Simulation summary

oxygen substituting for carbon with added hydrogen close to the interface of SiO<sub>2</sub> with the (0001) and (000-1) faces of 4H-SiC, 4.2 Å from the SiO<sub>2</sub>/4H-SiC(0001) Si-face interface (interface 1), on the 4H-SiC side by DFT-r2SCAN (remark: one site in one model; this method missed its lab check) -> length of the Si-H bond, charge +1 1.455 Å, harmonic-approximation Si-H stretch wavenumber ν̃ at q = +1 2329 1/cm, anharmonic Si-H stretch vibration wavenumber, q = +1 2271 1/cm, harmonic Si-D stretch wavenumber at charge state +1 1676 1/cm, anharmonic fundamental Si–²H stretch wavenumber, charge state +1 1645 1/cm